interstitial Sn atom in OSG (SiCOH) with two methyl groups per three Si atoms, q = 0 e, averaged over the simulation cells by r2SCAN+rVV10 on r2SCAN geometries (remark: not checked against measurements; the glass is a bond-switching model) → barrier for 10 Å migration out of its deepest site 2.14 eV
Mo interstitial in a-Al2O3, q = +3 e, averaged over the simulation cells by PBEsol on r2SCAN geometries (remark: not checked against measurements; a learned potential made the glass; a lower path may be missing) → barrier for 10 Å migration out of its deepest site 4.53 eV
amorphous SiO2 with one OH group to six Si, containing one interstitial K atom, q = +1 e, averaged over the simulation cells by r²SCAN (remark: not checked against measurements; the glass is a bond-switching model) → barrier for 10 Å migration out of its deepest site 0.85 eV
an extra Sn atom in amorphous Si3N4, charge 0, mean over cells by HSE06 on r2SCAN geometries (remark: not checked against measurements; a learned potential made the glass; the guest binds to a flaw of the glass in some cells; may be too low, as a lower state was found; an electronic state is unsure; a lower path may be missing) → barrier for 10 Å migration out of its deepest site 6.03 eV